adsorbed CHCOH on Rh(211) was studied in RPBE//rev-vdW-DF2 (remark: the same calculation in rev-vdW-DF2 missed its lab check), where its adsorption energy (negative if bound) equals -2.75 eV and its formation energy (against CH4(g), H2O(g) and H2(g)) equals 2.89 eV. Within ωB97M-V//r2SCAN+rVV10, EtCOOH adsorbed on bare α-Al2O3(0001) (non-dissociative adsorption, θ = 0.73 nm⁻²) (remark: at best metastable, as a reacted form is lower in r2SCAN+rVV10) is found to have an adsorption energy (negative if bound) of -1.77 eV. SiCl4 at the α-quartz SiO2(0001) surface, F density 9.7 per nm² (non-dissociative adsorption, θ = 0.70 nm⁻²) was studied in rev-vdW-DF2//r2SCAN+rVV10 (remark: not checked against measurements), where its adsorption energy (negative if bound) equals -0.24 eV. Within HSE06-D3//r2SCAN+rVV10, acetone adsorbed on bare monoclinic HfO2(-111) (non-dissociative adsorption, θ = 0.76 nm⁻²) (remark: a bond of the surface opens) is found to have an adsorption energy (negative if bound) of -1.79 eV. Within ωB97M-V//r2SCAN+rVV10, hexafluorobutadiene adsorbed on Si(110), with one H on each top Si atom (non-dissociative adsorption, θ = 0.80 nm⁻²) (remark: not checked against measurements) is found to have an adsorption energy (negative if bound) of -0.36 eV. Within optB88-vdW//rev-vdW-DF2, cyclo[CH(CH2CH3)CH2CH2CH2CH2]* on Ru(10-15) (remark: the same calculation in rev-vdW-DF2 missed its lab check) is found to have an adsorption energy (negative if bound) of -1.11 eV and a formation energy (against CH4(g) and H2(g)) of 3.55 eV. the AlH(CH3)2 adsorbate on the Al termination of θ-CuAl2(001) with an existing adlayer of 6.8 CH3 per nm² (lateral cell area: 1.46 nm²) was studied in optB88-vdW//rev-vdW-DF2 (remark: the same calculation in rev-vdW-DF2 missed its lab check on clean surfaces; the surface itself rearranges; the layer rearranges into a higher form than its reference, and a lower one may exist), where its adsorption energy (negative if bound) equals -0.83 eV and its change in adsorption energy from the clean surface (positive if weaker) equals 0.74 eV. HfCl4 adsorbed on fluorinated rutile TiO2(110), with 5.2 terminal F and 5.2 bridging F per nm² (coverage 0.87 per nm², intact) was studied in HSE06-D3//r2SCAN+rVV10 (remark: not checked against measurements; depends on the slab's thickness; the surface is metastable, as it has a lower form), where its adsorption energy (negative if bound) equals -0.80 eV. Within r2SCAN+rVV10//rev-vdW-DF2, CH3Cl adsorbed on Mo(111) (remark: the same calculation in rev-vdW-DF2 missed its lab check) is found to have an adsorption energy (negative if bound) of -0.70 eV and a formation energy (against CH4(g), HCl(g) and H2(g)) of 0.24 eV. Within r2SCAN+rVV10//rev-vdW-DF2, adsorbed F atom on I-precovered Ir(111), I precoverage 2.9 × 10¹⁴ cm⁻² (lateral cell area: 1.03 nm²) (remark: the same calculation in rev-vdW-DF2 missed its lab check on clean surfaces) is found to have an adsorption energy (negative if bound) of -3.79 eV and a change in adsorption energy from the clean surface (positive if weaker) of -0.28 eV. Mo(C6H6)2 on F- and NH-terminated β-Si3N4(0001) (6.0 and 6.0 per nm², respectively) (non-dissociative adsorption, θ = 0.67 nm⁻²) was studied in HSE06-D3//r2SCAN+rVV10 (remark: not checked against measurements), where its adsorption energy (negative if bound) equals -0.60 eV.